First-principles data

Compound & Space group & Functional & Remark & Result \\
\hline
LiSbSe2 & Cmme & optB88-vdW & doubtful: it includes the strain energy of another functional's geometry & E − E(I41/amd ordering) 11.09 meV/atom \\
HfNb3S4O4 & Cmmm & DFT-PBE & - & near-Fermi-level density of states (DOS, window half-width ≈ 0.4 eV) 0.502 states/eV per atom \\